Calculated properties

| Crystal | Space group | Functional | Theoretical energy difference ΔE (absorption onset minus band gap) [eV] | Lowest photon energy with direct absorption coefficient α_dir ≥ 10 μm⁻¹ [eV] | Linear absorption coefficient (direct transitions, 589 nm) [per μm] | Ideal PCE at 0.5 μm absorber thickness (direct transitions only) [%] |
|---|---|---|---|---|---|---|
| SrCdOSe | P63mc | r2SCAN shifted to the HSE06 gap | 0.03 | 3.59 | 0.00 | 12.4 |
| Ca2CdBiP | Cmc21 | r2SCAN shifted to the HSE06 gap + SOC | 0.22 | 1.90 | 14 | 20.4 |
| TlNiMo2O8 | P-3m1 | r2SCAN+U shifted to the HSE06 gap | 0.31 | 1.16 | 2.7 | 10.2 |
| K3Au3Bi2 | R-3m | r2SCAN+rVV10 shifted to the HSE06 gap | 0.03 | 1.79 | 40 | 31.9 |
| Na2Ca2IrO6 | C2/m | r2SCAN shifted to the HSE06 gap | 0.03 | 2.45 | 0.00 | 12.2 |
| Ca2AlTiO5 | Cc | r2SCAN+U shifted to the HSE06 gap | 0.52 | 2.64 | 0.018 | 10.8 |
| RaAgTeF | P4/nmm | r2SCAN+rVV10 shifted to the HSE06 gap | 0.05 | 3.29 | 0.00 | 16.1 |
| Eu3(SeO3)2Cl2 | C2 | r2SCAN shifted to the HSE06 gap | 0.04 | 2.66 | 0.00 | 11.9 |
| Sr2ZnAsP | P21/m | r2SCAN+rVV10 shifted to the HSE06 gap | 0.24 | 2.09 | 11 | 27.1 |
| CsScP2Se3S4 | C2 | r2SCAN+rVV10 shifted to the HSE06 gap | 0.31 | 3.43 | 0.00 | 5.9 |
| YBiMoO6 | P-31c | r2SCAN shifted to the HSE06 gap | 0.70 | 3.03 | 0.00 | 8.2 |
| Ag2PbPuBr8 | P-1 | r2SCAN+rVV10 shifted to the HSE06 gap | 0.04 | 4.09 | 4.0 | 28.9 |
| Ra3Te2Se | P-3m1 | r2SCAN shifted to the HSE06 gap + SOC | 0.19 | 3.23 | 0.00 | 10.4 |
| V4O7F5 | P1 | r2SCAN+U shifted to the HSE06 gap | 0.05 | 2.97 | 0.00 | 12.6 |
| Np2H2SeS | P-3m1 | r2SCAN shifted to the HSE06 gap | 0.02 | 1.91 | 16 | 32.7 |
| Ba2Ag2TeSe2 | C2/m | r2SCAN+rVV10 shifted to the HSE06 gap | 0.10 | 2.59 | 2.8 | 25.1 |
| KBr7 | Cmcm | r2SCAN+rVV10 shifted to the HSE06 gap | 0.02 | 2.76 | 0.00 | 17.1 |
| Li3Sc3HfSe8 | R-3m | r2SCAN shifted to the HSE06 gap | 0.83 | 2.75 | 0.46 | 13.9 |
| Bi3SeCl7 | P3m1 | r2SCAN shifted to the HSE06 gap + SOC | 0.30 | 2.86 | 0.00 | 6.9 |
| BiAsTe3 | P21/m | r2SCAN+rVV10 shifted to the HSE06 gap | 0.30 | 1.29 | 68 | 22.3 |
| AgTcBr5 | C2/c | r2SCAN+rVV10 shifted to the HSE06 gap | 0.06 | 2.02 | 17 | 29.4 |
| K3Co2O4 | C2/c | r2SCAN+U shifted to the HSE06 gap | 0.09 | 2.72 | 0.00 | 8.4 |
| Y6IrI10 | P-1 | r2SCAN+rVV10 shifted to the HSE06 gap | 0.05 | 1.89 | 14 | 11.6 |
| Ca2GaIrO6 | C2/m | r2SCAN shifted to the HSE06 gap | 0.12 | 1.52 | 22 | 27.7 |